Task: estimate the r2SCAN+rVV10 result for hexagonal calcium gallium antimonide Ca6GaSb2 in P-62m.
Answer: calculated Eg^SOC 0.00 eV

Task: estimate the DFT (r2SCAN) result for Rh3Te4 in C2/m (remark: metallic, and in good metals electrons carry most of the heat).
Answer: K/G 2.31, compressional wave velocity 4.06 km/s, transverse sound velocity 2.13 km/s, mean sound velocity vm 2.38 km/s, T_Debye 252 K and minimum lattice thermal conductivity 0.59 W/m-K

Task: estimate the DFT (r2SCAN) result for cubic MoIn4 intermetallic in Im-3m.
Answer: mean Bader charge on molybdenum atoms -0.09 e and mean Bader charge on indium atoms 0.02 e

Task: estimate the hybrid DFT (HSE06) result for monoclinic thallium silver lead fluoride TlAg2PbF8 in P2/m.
Answer: calculated bandgap energy 0.19 eV

Q: What does DFT (r2SCAN) give for monoclinic O8P2SrTi in C2/c?
A: The electron DOS mass mde is 8.6 m_0, the conduction band effective density of states Nc at room temperature is 6.3e+20 per cm³, the CB1–CB2 separation is 0.00 eV, the mh is 4.1 m_0, the density of states effective mass of holes is 7.7 m_0 and the VB effective density of states at room temperature is 5.3e+20 per cm³.

Q: What does DFT (r2SCAN) give for trigonal Ca3La2Ag4 intermetallic in P-3m1?
A: The minimum Ag–Ag interatomic distance is 2.91 Å, the distance between the nearest calcium and silver atoms is 3.09 Å and the distance between the nearest lanthanum and silver atoms is 3.12 Å.

Task: estimate the r2SCAN shifted to the HSE06 gap result for CsCu2F5 in P21/c.
Answer: refractive index (589 nm, 4° from c) 1.51, refractive index nb at 589 nm 1.60 and refractive index at 589 nm nearly normal to the bc plane 1.62

Task: estimate the r2SCAN+rVV10 result for rhombohedral rubidium cerium uranium selenide Rb4Ce3USe8 in R-3m.
Answer: mean Bader charge on rubidium atoms 0.79 e, mean Bader charge on cerium atoms 1.81 e, mean Bader charge on uranium atoms 1.86 e and mean Bader charge on selenium atoms -1.31 e